Formula, Case, Functional, Remark, Result
"gaseous 1,3,5-C6H3F3", "name: 1,3,5-trifluorobenzene", r²SCAN-D4//ωB97X-D3(BJ), -, IE_ad 9.25 eV
reaction Rh(acac)(CO)* → Rh(acac)* + CO* on Rh(211), acac: acetylacetonate, harmonic transition-state theory on rev-vdW-DF2, this method missed its lab check on barriers, "log10(k_1/s⁻¹), forward step, T = 200 °C 8.7; log10(k_1/s⁻¹), forward step, T = 300 °C 9.3; log10(k_1/s⁻¹), forward step, T = 400 °C 9.7; common logarithm of the rate constant of the back reaction in s⁻¹ per site, at 300 °C and unit coverages 8.3"
bare Ru(0001) surface, "C atom (in C9H15Pt; bonded to 3 C and Pt) of the adsorbed product of the step Pt(MeCp)Me3 → C9H15Pt* + H* (Pt(MeCp)Me3 dissociates at a C-H bond of the ring's methyl), adsorbate coverage of 0.99 per nm²", r²SCAN ΔSCF on r²SCAN+rVV10 geometries, not checked against measurements; the product may have lower forms, "core-level C 1s binding-energy shift (relative to C bonded to 3 C and Pt in gaseous Pt(MeCp)Me3, after adding the adsorbate-free surface's work function) -0.06 eV; initial-state part of the C 1s shift (relative to C bonded to 3 C and Pt in gaseous Pt(MeCp)Me3, after adding the adsorbate-free surface's work function) 2.26 eV; final-state (screening) part of the C 1s shift (relative to C bonded to 3 C and Pt in gaseous Pt(MeCp)Me3, after adding the adsorbate-free surface's work function) -2.32 eV"
"In-Ga-Zn oxide (amorphous, 2:1:1 metal atomic ratio)", "Zn atom (neighbours O at 1.89, 1.91 and 2.06 Å; H at 1.66 Å; nearest metal In at 2.88 Å; 1.66 Å from the defect) at an O vacancy holding one H (charge -1; as H on metal; the missing O was bonded to 3 In and 1 Zn; nearest metals Ga at 1.6 Å, In at 1.7 Å, In at 2.4 Å, Zn at 3.0 Å and In at 3.6 Å)", HSE06 ΔSCF on r²SCAN geometries, "not checked against measurements; a learned potential made the glass; metals trap two of the electrons, and in HSE06 such forms are almost never as stable as charge +1; without the cell's charged background, about 0.2 eV higher per unit of positive charge", Zn 2p core-level binding energy shift relative to the Zn average in the defect-free film 0.10 eV